IrCo2 in C2/m by PBEsol -> total magnetic moment per atom 1.02 μ_B/atom
Mg$_{6}$RhIn$_{2}$ in P31m, no. 157, neutral point defect Rh$_{\mathrm{In}}$, 54-atom supercell, elemental reference states by HSE06 (remark: doubtful: it includes the strain energy of another functional's geometry) -> energy of formation -0.62 eV
In$_{4}$Ga$_{3}$P$_{6}$As in Imm2, no. 44, point defect Sn$_{\mathrm{P}}$ (site 6 of 6), 1 in every 12 substituted by r²SCAN+SOC (remark: doubtful: it includes the strain energy of another functional's geometry) -> energy of substitution 1.82 eV
(11-20) Mg$_{4}$IrRhGe$_{2}$ surface in P-6m2, no. 187, 10.7-Å-thick slab by mTASK -> WF 3.84 eV
Ru3Pt4NiAl4 in Cm, neutral Al vacancy (next to 3 Al, 4 Pt and 3 Ru), 36-atom cell by rMS-RPBEl -> average DOS within approximately ±0.4 eV of the Fermi level 0.730 states/eV per atom
ordered MgSe$_{0.8}$Te$_{0.2}$ in I-4m2, no. 119 by PET-MAD-S 1.6 (machine-learned potential) -> volume per atom 27.7 Å^3/atom
Ag$_{5}$Cu$_{4}$ in P-3m1, no. 164, neutral point defect N$_{\mathrm{i}}$, periodic cell with 36 atoms by r²SCAN+D3(BJ) -> average DOS within approximately ±0.4 eV of the Fermi level 0.265 states/eV per atom
(100) Pt$_{3}$Ni surface in I4/mmm, no. 139, 7.7-Å-thick slab by HSE06 -> calculated band gap 0.00 eV